At the r2SCAN meta-GGA level, BiSb2O6 (C2/c) shows a modulus of rigidity of 67 GPa and a Young's modulus of 165 GPa.

According to DFT-LDA, Rh<sub>3</sub>ScGe<sub>2</sub> (Imma) has a modulus of rigidity of 76 GPa and a Young's modulus of 197 GPa.

At the r²SCAN+U level, Ti<sub>2</sub>ScO<sub>5</sub> (Cc) shows a modulus of rigidity of 86 GPa and a Young's modulus of 224 GPa.

According to r2SCAN meta-GGA, Tb<sub>4</sub>Ca<sub>5</sub>Ge<sub>10</sub> (Cmmm) has a modulus of rigidity of 43 GPa and a Young's modulus of 105 GPa.

According to r2SCAN meta-GGA, AlMgCu<sub>2</sub>LiTe<sub>4</sub> (Pnma) has a modulus of rigidity of 21 GPa and a Young's modulus of 53 GPa.

At the r2SCAN meta-GGA level, Co3NiSi4 (R3) shows a modulus of rigidity of 119 GPa and a Young's modulus of 307 GPa.

According to r2SCAN meta-GGA, Mo<sub>2</sub>VLiS<sub>6</sub> (P6<sub>3</sub>/mcm) has a modulus of rigidity of 36 GPa and a Young's modulus of 89 GPa.

At the r2SCAN meta-GGA level, Ni<sub>11</sub>Ta<sub>49</sub>Si<sub>12</sub> (P422) shows a modulus of rigidity of 121 GPa and a Young's modulus of 309 GPa.

At the r2SCAN meta-GGA level, Ga<sub>2</sub>Zn<sub>7</sub>Pt<sub>7</sub>Ni<sub>2</sub> (Cmmm) shows a modulus of rigidity of 74 GPa and a Young's modulus of 197 GPa.

At the r2SCAN meta-GGA level, Ga<sub>3</sub>NiYCa (Cm) shows a modulus of rigidity of 43 GPa and a Young's modulus of 108 GPa.

At the r2SCAN meta-GGA level, Nb<sub>2</sub>Ca<sub>4</sub>O<sub>9</sub> (P2<sub>1</sub>/c) shows a modulus of rigidity of 71 GPa and a Young's modulus of 181 GPa.

According to r2SCAN meta-GGA, AlW<sub>3</sub> (Pm-3n) has a modulus of rigidity of 155 GPa and a Young's modulus of 390 GPa.

According to r²SCAN+rVV10, Zr2CCl (R-3m) has a modulus of rigidity of 55 GPa and a Young's modulus of 142 GPa.

According to r2SCAN meta-GGA, SnPt<sub>2</sub>Sb (P-6m2) has a modulus of rigidity of 43 GPa and a Young's modulus of 117 GPa.

According to r²SCAN+rVV10, GaLa<sub>2</sub>O<sub>2</sub>Cl (Cmcm) has a modulus of rigidity of 39 GPa and a Young's modulus of 99 GPa.

At the r2SCAN meta-GGA level, Mo<sub>24</sub>N<sub>13</sub> (Pm) shows a modulus of rigidity of 149 GPa and a Young's modulus of 387 GPa.

At the r2SCAN meta-GGA level, Ba2Sr4Y3W6N18 (Immm) shows a modulus of rigidity of 79 GPa and a Young's modulus of 202 GPa.

According to r2SCAN meta-GGA, Mg<sub>2</sub>Si<sub>3</sub>O<sub>8</sub> (C2/m) has a modulus of rigidity of 86 GPa and a Young's modulus of 226 GPa.

According to r2SCAN meta-GGA, AlCd<sub>2</sub>LiSiP<sub>4</sub> (C2) has a modulus of rigidity of 44 GPa and a Young's modulus of 110 GPa.

According to r2SCAN meta-GGA, Ru<sub>4</sub>CdPb<sub>3</sub>O<sub>14</sub> (C2) has a modulus of rigidity of 78 GPa and a Young's modulus of 197 GPa.

At the r2SCAN meta-GGA level, Co<sub>8</sub>Nb<sub>5</sub>Ti<sub>3</sub>Li<sub>3</sub>Si<sub>8</sub> (Amm2) shows a modulus of rigidity of 116 GPa and a Young's modulus of 289 GPa.

At the DFT (PBEsol) level, Zr3Fe (Pnma) shows a modulus of rigidity of 33 GPa and a Young's modulus of 90 GPa.

According to r2SCAN meta-GGA, Ni9Pd2B10 (Pm-3m) has a modulus of rigidity of 93 GPa and a Young's modulus of 247 GPa.

According to r²SCAN+rVV10, Tl<sub>3</sub>PO<sub>4</sub> (P6<sub>3</sub>) has a modulus of rigidity of 14 GPa and a Young's modulus of 34 GPa.